crystal & space group & system & theory & remark & surface energy γ [J m⁻²] \\
\hline
NiTi$_{4}$Ge$_{3}$(101) surface & I4/mcm & 11.0 Å thick film & PET-OMat-S (machine-learned potential) & - & 1.7 \\
ordered Hf$_{0.5}$Zr$_{1.5}$N(010) surface & Amm2 & 7.6 Å thick film & LDA & doubtful: it includes the strain energy of another functional's geometry & 2.5 \\
Ba5AgZn4 & P4/mmm & (101) surface, 11.8 Å film & HSE06 & doubtful: it includes the strain energy of another functional's geometry & 0.5 \\
Sn$_{6}$Au$_{2}$Pd(100) surface & C2/m & 10.1 Å thick film & r2SCAN & - & 0.7 \\
HgSbAs(11$\bar{2}$0) surface & P3m1 & 9.9 Å thick film & PBEsol & - & 0.4 \\
CuNi$_{3}$Fe$_{2}$(110) surface & P4/mmm & 7.0 Å thick film & PBEsol & - & 2.6 \\
WHfO$_{4}$(100) surface & P4/nmm & 3.5 Å thick film & r2SCAN & - & 1.1 \\
Ca3Mg3In2 & P-62m & (10-10) surface, 6.9 Å film & r2SCAN & - & 0.8 \\
Sb$_{5}$Se$_{8}$(001) surface & F$\bar{4}$3m & 17.5 Å thick film & PBEsol & doubtful: the cells may differ in a second way, such as a distortion that only some of them made, so their differences needn't come from the stated change & 0.1 \\
silver zinc phosphate(100) surface & I$\bar{4}$ & 12.8 Å thick film & LDA & doubtful: it includes the strain energy of another functional's geometry & 0.7 \\
Pt$_{5}$Co(101) surface & P4/mmm & 10.6 Å thick film & EAM (force field) & - & 2.6 \\
BaTeS3 & Pnma & (001) surface, 5.5 Å film & SG4 & doubtful: it includes the strain energy of another functional's geometry & 0.2 \\
GaLa$_{3}$Si(100) surface & P2$_{1}$/m & 13.7 Å thick film & MS-PBEl & doubtful: it includes the strain energy of another functional's geometry & 1.0 \\
PdRbCsSe$_{2}$(100) surface & Imm2 & 7.6 Å thick film & rev-vdW-DF2 & doubtful: it includes the strain energy of another functional's geometry & 0.7 \\
Ti3MoN2 & C2/m & (100) surface, 4.2 Å film & PBEsol & - & 1.8 \\
ordered Cd$_{0.8}$Hg$_{0.2}$Te(100) surface & I$\bar{4}$m2 & 9.2 Å thick film & PBEsol & - & 0.2 \\